Calculations on MgZnGa4Se6Te2 [C2] with vdW-DF-cx (remark: doubtful: it includes the strain energy of another functional's geometry) yield an energy of formation of -0.6 eV per atom.
Calculations on the neutral point defect V_{C} (next to 6 Hf) in TiHf2NbC4 [R3m] (32-site supercell, all Δμ = 0 relative to the elemental phases) with DFT-PBEsol yield a defect formation energy of 1.3 eV.
With HISS+SOC, we obtain for ZrPtAl [P-62m] a theoretical band gap of 0.0 eV.
With DFT (LDA), we obtain for the point defect Hf_{Pb} in rock-salt lead monoselenide [Fm-3m] (Hf doping level: 3.7%) a net spin moment of the cell of 0.010 μB and a largest spin moment on one atom of 0.002 μB.
With PET-MAD-S 1.6 (machine-learned potential), we obtain for the neutral point defect Cd_{Mg} in MgCdZn2Se4 [P3m1] (32-site supercell, all Δμ = 0 relative to the elemental phases) a defect formation energy of 1.5 eV.
With r²SCAN+rVV10, we obtain for the point defect Hg_{Al} in ScInAl2N4 [C2/m] (1-in-8 replacement) (remark: doubtful: it includes the strain energy of another functional's geometry) a substitution energy of 7.4 eV.
With DFT-HSE06, we obtain for the neutral point defect V_{Ca} (8-fold site) in Ca3MgAg2 [P4/mmm] (24-site supercell, all Δμ = 0 relative to the elemental phases) (remark: doubtful: it includes the strain energy of another functional's geometry) a defect formation energy of 1.2 eV.
Calculations on SiGeBi6O14 [C2] with DFT-r2SCAN yield a volume of 13 Å³ per atom.
Calculations on ScFeCo2Sb2(010) [Pmn2_1] (film thickness 8.2 Å) with BEEF-vdW (remark: doubtful: it includes the strain energy of another functional's geometry) yield a surface energy of 1.4 J/m².
With vdW-DF-cx, we obtain for BaZnGa [Pnma] (remark: doubtful: it includes the strain energy of another functional's geometry) an energy of formation of -0.4 eV per atom.
Calculations on VRuNiGa [I-4m2] with DFT-PBEsol yield a density of states within about 0.2 eV of the Fermi level of 0.779 states/eV per atom, a mean Fermi velocity of 1.679 10⁵ m/s, a shear modulus (Hill average) of 67.88 GPa, a Young's modulus (Hill average) of 185.5 GPa, an elastic constant C11 of 266.6 GPa and an elastic constant C12 of 220.9 GPa.
With DFT-r2SCAN, we obtain for the (11-20) surface of CrIr [P-6m2] (4.0 Å film) (remark: doubtful: the cells may be in different spin or electronic states, so their differences needn't come from the stated change) a mean distance to the nearest neighbour of 2.627 Å, a distance between the film's outermost nuclei of 3.381 Å and a shortest distance between two atoms of 2.574 Å.
Calculations on CoNi2Cu(11-20) [R-3m] (film thickness 6.2 Å) with DFT-r2SCAN yield a density of states within about 0.2 eV of the Fermi level of 0.820 states/eV per atom, a spin polarisation near the Fermi level of -66.98 % and a largest spin moment on one atom of 2.132 μB.
Calculations on the neutral point defect V_{Si} (site 2 of 3) in Ca2CoPt3Si4 [P-4m2] (supercell of 30 atoms) with DFT-r2SCAN yield a mean outward shift of the defect site's first shell of neighbours of 0.009 Å and a largest shift of a host atom of 0.061 Å.
With DFT-PBEsol, we obtain for Mo4AlGeC2 [Amm2] a volume of 13 Å³ per atom.
Calculations on MoPd2Si3(110) [Pmc2_1] (film thickness 9.6 Å) with vdW-DF2 (remark: doubtful: it includes the strain energy of another functional's geometry) yield a surface energy of 1.3 J/m².
With HISS, we obtain for MgAgZn2(100) [I-4m2] (film thickness 4.1 Å) (remark: doubtful: it includes the strain energy of another functional's geometry) a surface energy of 0.8 J/m².
Calculations on ZrCu3(0001) [P6_3/mmc] (film thickness 6.3 Å) with DFT-r2SCAN yield a mean distance to the nearest neighbour of 2.570 Å, a distance between the film's outermost nuclei of 4.122 Å and a shortest distance between two atoms of 2.522 Å.
With DFT-HSE06, we obtain for Pb substituting for Ge in stannite Cu2ZnGeS4 [I-42m] (1 in 4) a theoretical widest gap near the Fermi level of 0.759 eV and a theoretical gap between filled and empty levels of 0.759 eV. When undoped Cu2ZnGeS4 (stannite, I-42m) is measured, the band gap is 2.25 eV (300 K, direct).
With optB88-vdW, we obtain for the (010) surface of InGa3N3As [Cm] (3.5 Å film) an ionization potential of 5.6 eV.
With DFT-r2SCAN, we obtain for Sn substituting for Hg in stannite Cu2HgSiTe4 [I-42m] (1 in 4) a lattice constant a of 6.230 Å, a lattice constant c of 11.74 Å, a mean distance from the doped site to its 4 nearest neighbours of 3.018 Å and a change in volume per atom of 1.698 %.
Calculations on the (11-20) surface of Sn2Ge3SeTe4 [R3m] (4.3 Å film) with SCAN+rVV10 yield an ionization potential of 5.0 eV.
Calculations on a neutral Sb vacancy (site 2 of 3) in In4Ga3As4Sb3 [Cm] (42-atom cell, from the pure elements) with PET-MAD-S 1.6+D3(BJ) (machine-learned potential) yield a defect formation energy of 1.4 eV.
Calculations on Mg2GaGe(010) [P2_1/m] (film thickness 4.0 Å) with DFT (LDA) (remark: doubtful: it includes the strain energy of another functional's geometry) yield a surface energy of 0.8 J/m².
Calculations on MgCuS2(11-20) [P3m1] (film thickness 5.7 Å) with MGGAC yield a theoretical band gap of 0.0 eV.
With PET-OMAD-S (machine-learned potential), we obtain for RuOs2P12 [P-1] a shear modulus (Hill average) of 97.42 GPa, a Young's modulus (Hill average) of 242.2 GPa, a highest zone-centre vibration of the computed cell of 522.8 cm⁻¹, an energy of mixing from OsP4 and RuP4 in the P-1 structure of 0.167 meV/atom, a Poisson's ratio (Hill average) of 0.243 and a longitudinal speed of sound in a polycrystal of 6.840 km/s.
Calculations on a sheet of Zr2TiSe3Te3 [Cm] (1L) with rVV10 yield an energy of formation of -0.9 eV per atom.
With HISS, we obtain for the point defect Bi_{Pb} in potassium metaplumbate [Cmc2_1] (1-in-6 replacement) a theoretical widest gap near the Fermi level of 1.650 eV, a theoretical gap between filled and empty levels of 1.265 eV, a net spin moment of the cell of 1 μB and a largest spin moment on one atom of 0.220 μB.
Calculations on PtZn3(100) [I4/mmm] (film thickness 9.5 Å) with CHGNet 0.3.0 (machine-learned potential) yield a surface energy of 0.4 J/m².
Calculations on Mo2VSe5Te [Cm] with r²SCAN+D3(BJ) yield a net moment of 0.1 μB per atom.
Calculations on a (110) film of lithium chloride (ca. 12 Å thick, outermost lithium exchanged for sodium) with DFT-HSE06 yield a theoretical band gap of 4.3 eV.
With HSE06+D3(BJ), we obtain for a sheet of HfTaTi2Se8 [C2/m] (1L) (remark: doubtful) a work function of 5.1 eV.